{"formula": "LaYO3", "sg": "P21/m", "xc": "r2SCAN+D3(BJ)", "remark": "without LO-TO splitting", "highest phonon wavenumber at q = 0 (without LO–TO splitting) [cm^-1]": 606}
{"formula": "B2 PdIn", "xc": "LDA", "average DOS within approximately ±0.2 eV of the Fermi level [states/eV per atom]": 0.339, "mean Fermi velocity ⟨v_F⟩ [10⁵ m/s]": 10.14}
{"formula": "Zn3PdAg", "sg": "C2/c", "case": "at 5 GPa", "xc": "r²SCAN", "first-shell Zn bond distance (max.) [angstrom]": 2.983, "volumetric change [%]": -3.741}
{"formula": "cubic BaMoO3", "case": "+1% uniaxial deformation along [001], cell otherwise fixed", "xc": "PET-OMat-S (machine-learned potential)", "strain-induced change in total energy [meV per atom]": 0.951, "longitudinal stress in uniaxial tension (+) or compression (−) [GPa]": 1.967}